Simulation summary

Sm3TmO6 [No. 206]
functional: hybrid DFT (HSE06)
ΔHf: -3.62 eV atom⁻¹

PtBe16Sn8Ge7As32 [No. 3]
functional: DFT (r2SCAN)
atomic volume: 20.9 Å³/atom

tin(IV) sulfide [No. 227], (111) slab
functional: DFT (r2SCAN)
ionization potential: 6.02 eV
experiment: SnS2 (P-3m1): ionisation energy 6.44 eV (single crystal, 300 K, slight surface contamination, possible band bending, XPS)

Sr2Al2O5 [No. 46], aluminum-site beryllium
functional: the study of a defect (r2SCAN, against HSE06's band edges)
defect formation energy at mid-gap under the most favorable growth conditions: -0.22 eV

Y4As3 [I-43d], (332) surface
functional: r2SCAN+D4
surface energy per unit area: 1.23 J/m^2

TlSe-type thallium indium ditelluride
functional: the study of doping limits (r2SCAN+rVV10, against HSE06's band edges)
n-type doping limit below the CBM: -0.25 eV
E_pin(p-type) − E_VBM: -0.58 eV

Ca3Co2O7 [No. 36]
functional: DFT (r2SCAN)
flatness of the minimum-surface-energy crystal shape: 1.08

HfSe2 [P-3m1]
functional: HSE06+D3
magnetic moment per atom: 0.00 Bohr magnetons per atom

hexagonal delafossite copper scandium oxide, (10-10) slab
functional: DFT (PBEsol)
surface energy per unit area: 0.81 J/m^2

ZrSnTe4 [No. 10]
functional: hybrid DFT (HSE06)
calculated band-gap energy: 0.00 eV

CaPt2Zn4 [No. 139]
functional: DFT (r2SCAN)
density ρ: 10.20 g/cm^3
signed distance to the hull of all other phases (positive above): 108 meV/atom
E_coh: 3.30 eV atom⁻¹
density of states at the Fermi energy: 0.38 per eV per atom

Ti4NiBi2 [No. 140]
functional: DFT (r2SCAN)
elongation of the Wulff shape: 1.62
flatness of the minimum-surface-energy crystal shape: 1
fraction of the Wulff shape covered by the predominant {hkl} family: 68 %
⟨γ⟩_Wulff: 0.989 J/m^2
5 nm particle formation energy: -0.171 eV atom⁻¹